First-principles data

Nb10MnRe [I4/mmm] by GGA-PBEsol → volume per atom 17 Å^3/atom